reaction Rh(CH2CHCHCH2)(Cp)* → Rh(cyclo[CCHCHCHCH])(CH2CHCHCH2)* + H* on Rh(111) precovered with 1.9 (Cp) per nm², slab cell with a surface area of 1.57 nm² by rev-vdW-DF2 → C-H distance in the transition state (breaking bond) 1.60 Å, magnitude of the transition state's imaginary frequency (rigid slab) 779 cm-1, net Bader charge on the adsorbate in the transition state -0.26 e, zero-point correction to the forward barrier -0.13 eV
zinc-blende InP (F-43m), As on In's site, charge +1, spin 1/2, about Td symmetry, nucleus: In with 4 P at 2.55 to 2.61 Å, 2.61 Å from the atom with the most spin, mean of 12 alike by DFT-HSE06 → net spin on the atom (in its Voronoi cell) 0.006 electrons, net d spin on the atom (in its PAW sphere) 0.003 electrons
atomic H adsorbed on Si-terminated NbSi2(10-12) precovered with 11.7 H per nm², slab cell with a surface area of 1.53 nm² by rev-vdW-DF2 (remark: this method missed its lab check on clean surfaces) → formation energy (against H2(g)) 0.07 eV, change in adsorption energy from the clean surface (positive if weaker) 0.52 eV
amorphous oxide with a metal composition of In:Ga:Zn = 1:3:6, O atom (neighbours Zn at 1.90 Å (which has 3 O), Zn at 1.97 Å (4 O), Zn at 2.02 Å (4 O), Zn at 2.05 Å (4 O); 2.74 Å from the defect) at an O vacancy (charge +2; the missing O was bonded to 1 Ga and 3 Zn; nearest metals Zn at 2.3 Å, Zn at 2.5 Å, Zn at 2.6 Å, Ga at 2.8 Å and Zn at 3.2 Å) by r2SCAN with a full core hole (remark: such values missed their lab check; a learned potential made the glass; includes a lasting rearrangement of the glass) → shift of the onset of the O K-edge absorption (relative to the same atom without the defect) 0.17 eV, shift of the centroid of the O K-edge absorption (relative to the same atom without the defect) -0.09 eV
amorphous Ga-Zn oxide (Ga:Zn = 5:1), Ga atom (neighbours O at 1.84, 1.89 and 1.90 Å; H at 1.53 Å; nearest metal Zn at 2.83 Å; 1.53 Å from the defect) at an O vacancy holding one H (charge +1; as H on metal; the missing O was bonded to 3 Ga; nearest metals Ga at 1.7 Å, Ga at 2.7 Å, Ga at 2.8 Å, Ga at 3.1 Å and Ga at 3.4 Å) by DFT-r2SCAN (remark: not checked against measurements; a learned potential made the glass; without the cell's charged background, about 0.2 eV higher per unit of positive charge; with the core hole its sign may differ) → initial-state Ga 1s binding-energy shift (relative to its element's mean in the defect-free film) -0.03 eV, initial-state Ga 1s binding-energy shift (relative to the same atom without the defect) -0.27 eV
dimerized Ge(100) (2×1) with a monolayer of H, one on each dimer atom, Cl atom (in ClFH; bonded to H and F) of reacted ClF3 (split into ClF (on H) and 2 × F (on Ge)), surface concentration Γ = 0.78 nm⁻² by PBEsol ΔSCF on r2SCAN+rVV10 geometries (remark: other products may be lower; less sure, as electrons probably drifted into a level that the hole pulls down) → core-level Cl 2p3/2 binding energy (from the vacuum level of the adsorbate-free surface, calibrated to one measured line) 203.77 eV
N at the Σ3 (111)[1-10] symmetric tilt grain boundary in bcc Ta, one solute atom per 0.76 nm² by RPBE (remark: the same calculation in r2SCAN missed its lab check) → segregation energy from an interstitial site in bulk Ta (negative if bound) (most stable site) -0.62 eV
HfSiO4 (I41/amd), Cu on Hf's site, charge +1, spin 2, about C1 symmetry, nucleus: O with 1 Si at 1.63 Å, 1 Cu at 1.97 Å and 1 Hf at 2.28 Å, 1.97 Å from the atom with the most spin by r2SCAN on HSE06 geometries (remark: a lower, rearranged state exists; the sign means little, as η is near 1) → quadrupole coupling eQVzz/h of ¹⁷O 4.58 MHz
pristine (111) facet of Ir, ordered monolayer of the alcohol C8H18O (R-OH → RO* + ½ H2, R = octyl), coverage 3.93 molecules nm⁻², 1 per surface cell by rev-vdW-DF2 (remark: not checked against measurements) → work function of the uncoated surface 5.78 eV
As dangling bond (backed by one Al, one Ga and one In) near the interface of Al2O3 on As-terminated In0.5Ga0.5As(001), 1.1 Å into the In0.5Ga0.5As from interface 1, the upper As-terminated (001) face of In0.5Ga0.5As against Al2O3, total charge 0, reaction: As-H + H′2 → As-H′ + HH′ by r2SCAN + harmonic transition-state theory (remark: one path at one site in one model; an end point may not be fully relaxed; more than one step, with one saddle converged; only H's modes are counted; no tunnelling; not checked against measurements) → kinetic isotope effect on the forward rate, hydrogen over deuterium (at 125 °C) 4.2, kinetic isotope effect on the forward rate, hydrogen over deuterium (at 400 °C) 2.7
Pca2₁ ZrO2 with Y on 6.25% and Nb on 6.25% of the cation sites, biaxially strained (+2%) (001) film, single Zr28Y2Nb2O64 SQS, coherent polarization reversal, O-crossing path through Pbcm (cation planes traversed) by HSE06 on r2SCAN+rVV10 geometries (remark: not checked against measurements) → switching barrier 178.3 meV per formula unit
ordered Hf0.5Zr0.5O2 (#7), hydrogen in an interstitial position neighboring tungsten at the hafnium position, spin-polarized, total moment 2 μB at charge state +1 and 1 μB at charge state 0, not the lowest-energy structure but a metastable one at charge state +1 by DD-r2SCAN → mass-weighted displacement ΔQ between the charge states (+1/0) 3.97 amu^½ Å, largest displacement of an atom between the charge states (+1/0) 1.08 Å
amorphous In-Ga-Zn oxide (In:Ga:Zn = 1:3:2), Zn atom (bonded to 4 O and 1 H; to 4 O without the defect; 1.72 Å from the defect) at interstitial H (charge -1; as H on metal; nearest metals Zn at 1.7 Å, Zn at 1.7 Å, Ga at 2.6 Å, Ga at 3.0 Å and Zn at 3.6 Å) by DFT-r2SCAN (remark: such values missed their lab check; a learned potential made the glass; usually not the lowest form at this charge) → quadrupole coupling C_Q of ⁶⁷Zn 29.8 MHz, field-gradient asymmetry η 0.16
amorphous oxide with a metal composition of In:Ga:Zn = 2:3:1, In atom (bonded to 6 O; 2.86 Å from the defect) at interstitial H (charge -1; as a hydroxyl; nearest metals In at 2.6 Å, Ga at 2.8 Å, In at 2.9 Å, Ga at 3.0 Å and In at 3.1 Å) by HSE06 on r2SCAN geometries (remark: such values missed their lab check, which had only other elements; a learned potential made the glass; metals trap two of the electrons, and in HSE06 such forms are almost never as stable as charge +1; includes a lasting rearrangement of the glass) → quadrupole coupling C_Q of ¹¹⁵In 243 MHz
anatase (O2Ti), magnesium at the titanium position, spin state with total moment 1 μB for defect charge -1 and 0 μB for defect charge -2 by DFT-r2SCAN (remark: one charge is never the lowest (negative U); such energies were too low in their lab check) → vertical emission energy if radiative (electron capture at charge -1) 1.04 eV
AlZr (#63), aluminum vacancy neighboring nitrogen in an interstitial position, in a hole beside the vacant site by RPBE (remark: not checked against measurements) → formation energy relative to that of off-center N on Al's site -0.08 eV, formation energy relative to that of N's most stable site (extreme Zr-rich limit, where a native defect costs no energy) 0.83 eV, formation energy relative to that of N's most stable site (extreme Al-rich limit, where a native defect costs no energy) 2.02 eV, formation energy relative to that of N's most stable site (chemical potentials midway between their two extremes) 1.42 eV